{"formula": "MgSc2Zn", "sg": "P4mm", "case": "neutral N interstitial, 32-atom cell, from the pure elements", "xc": "PBEsol", "defect formation enthalpy ΔHf [eV]": -3.55}
{"formula": "MnTiF6", "sg": "Fm-3m", "xc": "r2SCAN+rVV10", "maximum site-projected spin moment [μ_B]": 4.392}
{"formula": "FeCoPt4Ni2", "sg": "I4/mmm", "xc": "EAM (force field)", "V/N [Å³/atom]": 12.7}
{"formula": "ScAuAg", "case": "(110)-cut slab, about 7 Å thick, with Pd for the outermost Ag", "xc": "optB88-vdW", "work function [eV]": 4.18}
{"formula": "YCuPb (10-10) surface", "sg": "P6_3mc", "case": "7.9 Å film", "xc": "HSE06", "remark": "doubtful: it includes the strain energy of another functional's geometry", "surface energy [J/m²]": 1.35}
{"formula": "VW2B2", "sg": "P4/mbm", "case": "Hf-on-vanadium substitution (Hf(V)), 1 in 6", "xc": "r2SCAN", "cell length a [Å]": 5.929, "unit-cell parameter c [Å]": 3.143, "average distance from the dopant site to its 4 nearest neighbors [Å]": 2.433, "relative variation of the volume per atom [%]": 2.163}
{"formula": "Sc4Ir3", "sg": "R-3m", "case": "La substituting for Sc (7-fold site), 1 in 16", "xc": "PBEsol", "electronic density of states near the Fermi level (within about 0.4 eV) [states/eV per atom]": 0.474}
{"formula": "SrCoAsO6 (11-20) surface", "sg": "P312", "case": "7.3 Å film", "xc": "PBEsol", "valence band maximum below the vacuum level [eV]": 6.72}
{"formula": "KNaPH (11-20) surface", "sg": "P3m1", "case": "12.4 Å film", "xc": "HISS", "calculated band gap Eg [eV]": 1.81}
{"formula": "ScAlGeSe", "sg": "I-4m2", "xc": "HSE06", "remark": "doubtful: it includes the strain energy of another functional's geometry", "alloy formation enthalpy from the P4/mmm parent compounds Sc2GeSe and Al2GeSe [meV/atom]": 91.84}
{"formula": "zinc-blende ZnPo", "case": "Ga-on-Zn substitution (Ga(Zn)), 1 in 16", "xc": "HSE06", "remark": "doubtful: the cell isn't fully relaxed", "calculated energy of the lowest unoccupied state relative to the highest occupied state [eV]": 0.000}
{"formula": "PtPd3Te4Se4", "sg": "Cm", "xc": "r2SCAN+D3(BJ)", "crystal density [g/cc]": 8.444, "average nearest-neighbor distance ⟨dNN⟩ [Å]": 2.598, "cell length a [Å]": 9.974, "b-axis lattice constant [Å]": 7.803, "unit-cell parameter c [Å]": 8.359, "cell angle beta (conventional cell) [degrees]": 125.9}
{"formula": "LiZn2GaO4", "sg": "I-42m", "case": "neutral Li-on-Zn antisite, 32-atom cell", "xc": "r2SCAN", "remark": "doubtful: the moment doesn't fit the electron count, so bands are partly filled on this k-mesh", "calculated largest eigenvalue gap in the neighborhood of the Fermi level [eV]": 2.603, "calculated energy of the lowest unoccupied state relative to the highest occupied state [eV]": 0.000}
{"formula": "wurtzite-stannite MgCu2SiS4", "case": "Cd-on-Cu substitution (Cd(Cu)), 1 in 8", "xc": "LDA", "remark": "doubtful: it includes the strain energy of another functional's geometry", "substitutional energy [eV]": 1.78}
{"formula": "OsSi2", "sg": "Cmce", "experiment": "formation enthalpy -24.6 kcal/mol (298 K)", "xc": "r2SCAN", "heat of formation [eV atom⁻¹]": -0.48}
{"formula": "Ti3NbSi2", "sg": "Fmm2", "xc": "LDA", "electronic density of states near the Fermi level (within about 0.4 eV) [states/eV per atom]": 0.628}
{"formula": "Fe5CoPd3Pt", "sg": "Pmm2", "xc": "PBEsol", "V/N [Å³/atom]": 12.8}
{"formula": "TaNbW2", "sg": "F-43m", "xc": "r2SCAN+SOC", "electronic density of states near the Fermi level (within about 0.4 eV) [states/eV per atom]": 0.729}
{"formula": "TiTaPt2Al4", "sg": "Pmm2", "case": "neutral Pt vacancy (next to 6 Al, 2 Pt, 2 Ta and 2 Ti), 32-atom cell", "xc": "PBEsol", "electronic density of states near the Fermi level (within about 0.4 eV) [states/eV per atom]": 0.666}
{"formula": "ScAgSe2", "sg": "P2_12_12_1", "xc": "r2SCAN", "calculated band gap Eg [eV]": 1.08}
{"formula": "AlIn2Se3", "sg": "P1", "case": "sheet, 1 layer", "xc": "rev-vdW-DF2", "valence band maximum below the vacuum level [eV]": 6.18}
{"formula": "HfZr5C2P2", "sg": "Amm2", "xc": "PET-OMAD-S (machine-learned potential)", "incompressibility [GPa]": 157}
{"formula": "CaCdPH (11-20) surface", "sg": "P6_3mc", "case": "10.5 Å film", "xc": "PBEsol", "surface energy [J/m²]": 0.77}
{"formula": "Ca3SnF2", "sg": "Cmcm", "case": "Cd-on-Ca substitution (Cd(Ca)) (4-fold site), 1 in 12", "xc": "SevenNet-0 (machine-learned potential)", "substitutional energy [eV]": 1.83}